* θ-Al₂O₃ (#12), N–vacancy complex (N_O–V_Al), charge -1, spin 1/2, on the Al site with 4 O at a mean 1.77 Å and the O site with 3 Al at a mean 1.79 Å, about C1 symmetry, nucleus: Al with 5 O at 1.82 to 1.97 Å and 1 N at 2.02 Å, part of the defect, 2.02 Å from the atom with the most spin: r2SCAN on HSE06 geometries (remark: this charge is never the stable one; the sign means little, as η is near 1) quadrupole coupling eQVzz/h of ²⁷Al -5.26 MHz
* wurtzite AlN (#186), Ca–S complex (Ca_Al–S_N), charge +1, spin 1/2, about Cs symmetry, nucleus: Al with 4 N at 1.85 to 1.97 Å, 1.97 Å from the atom with the most spin: r2SCAN on HSE06 geometries quadrupole coupling eQVzz/h of ²⁷Al 10.1 MHz, net spin on the atom (in its Voronoi cell) -0.003 electrons